HSE06 run on LiNbO3-type LiO3Ta, Cu-for-Ta substitution (Cu_Ta) (remark: less sure for a partly filled d or f shell; the carriers may be the host's own; a charge may not be stable; the host's gap is unsure; this method missed its lab check) finished: (+3/+4) defect level above the top of the valence band = 0.72 eV, (+3/+4) defect level below the bottom of the conduction band = 4.71 eV
r²SCAN with HSE06 band edges + a polaron self-interaction correction run on O4SiZr (I41/amd), Li-for-Zr substitution (Li_Zr) (remark: an unsure finite-size correction; a charge may not be stable; the host's gap may be too narrow; the carriers probably lie mostly on the host's atoms) finished: (-3/-2) defect level above the top of the valence band = 1.99 eV, (-3/-2) defect level below the bottom of the conduction band = 4.46 eV
DD-RSH-CAM run on YAG (Y3Al5O12) (Ia-3d), Pd on Y's site (remark: less sure for a partly filled d or f shell; the carriers may be the host's own; a charge may not be stable; the host's gap may be too wide) finished: (+1/+2) defect level above the top of the valence band = 1.54 eV, (+1/+2) defect level below the bottom of the conduction band = 6.54 eV, (-3/-2) defect level above the top of the valence band = 7.31 eV, (-3/-2) defect level below the bottom of the conduction band = 0.77 eV
DD-r²SCAN run on wurtzite AlN (P63mc), interstitial N, net spin 1 μB at charge 0 and 0 μB at charge -1 finished: (-1/0) defect level above the top of the valence band = 3.23 eV, (-1/0) defect level below the bottom of the conduction band = 3.41 eV
HSE06 run on α-quartz GeO2 (P3121), Rh-for-Ge substitution (Rh_Ge) (remark: less sure for a partly filled d or f shell; the host's gap may be too narrow) finished: (+1/+2) defect level above the top of the valence band = 0.70 eV, (+1/+2) defect level below the bottom of the conduction band = 4.89 eV, (0/+1) defect level above the top of the valence band = 2.30 eV, (0/+1) defect level below the bottom of the conduction band = 3.29 eV, (-1/0) defect level above the top of the valence band = 3.65 eV, (-1/0) defect level below the bottom of the conduction band = 1.93 eV
HSE06 run on monoclinic HfO2, Nb-for-Hf substitution neighboring H in an interstitial position (Nb_Hf–H_i), total magnetization (μB): 1 for q = -1, 2 for q = -2, metastable minimum for q = -1 (remark: the pair isn't bound at some charges) finished: (-2/-1) defect level above the top of the valence band = 4.74 eV, (-2/-1) defect level below the bottom of the conduction band = 0.98 eV
DD-r²SCAN run on m-O2Zr, F-for-O substitution neighboring a Ge-for-Zr substitution (F_O–Ge_Zr), most stable geometry for each charge state (remark: not checked against measurements) finished: (-1/+1) defect level above the top of the valence band = 4.04 eV, pressure coefficient of the (+1/-1) transition level relative to the valence band maximum = 34 meV/GPa, pressure coefficient of EC − ε(+1/-1) = -32 meV/GPa
HSE06 run on rutile (O2Ti), Pt-for-Ti substitution (Pt_Ti), total magnetic moment 1 μB for q = +1 and 0 μB for q = 0 (remark: depends on the cell's size) finished: (0/+1) defect level above the top of the valence band = 0.65 eV, (0/+1) defect level below the bottom of the conduction band = 2.76 eV
HSE06 run on rhombohedral BaTiO3 (R3m), N on O's site (remark: the host's gap is unsure; not checked against measurements) finished: (+3/+4) defect level above the top of the valence band = 1.19 eV, (+3/+4) defect level below the bottom of the conduction band = 2.97 eV, (+2/+3) defect level above the top of the valence band = 1.77 eV, (+2/+3) defect level below the bottom of the conduction band = 2.39 eV, (-1/+2) defect level above the top of the valence band = 1.78 eV, (-1/+2) defect level below the bottom of the conduction band = 2.37 eV
DD-RSH-CAM run on HfZrO4 (Cmmm), In on Zr's site (remark: a charge may not be stable; the carriers may be the host's own; this method missed its lab check) finished: (0/+1) defect level above the top of the valence band = 1.18 eV
rev-vdW-DF2 run on Ca_W in free-standing monolayer 2H-WS2 (remark: depends on the cell's size; such values missed their lab check) finished: (0/+1) defect level above the top of the valence band = -0.10 eV, (0/+1) defect level below the bottom of the conduction band = 1.97 eV, ε(+1/0) vs. vacuum = -6.03 eV
r²SCAN+rVV10 with spin–orbit coupling run on Hf adsorbed on free-standing monolayer 1T-SnS2 (remark: depends on the cell's size; the adatom has sunk in, nearly as a split interstitial; the same atoms are lower as another defect; such values missed their lab check) finished: (0/+1) defect level above the top of the valence band = 1.43 eV, (0/+1) defect level below the bottom of the conduction band = 0.53 eV, ε(+1/0) vs. vacuum = -5.68 eV